DFT results

| crystal | space group | case | functional | mean atomic volume [A^3/atom] |
|---|---|---|---|---|
| tetragonal lithium strontium gallium phosphide (LiSrGaP2) | I-4m2 | -2% uniaxial strain along [110] | DFT-PBEsol | 19.1 |
| WMoO6 | P4/mmm | at 16 GPa | DFT-PBEsol | 12.9 |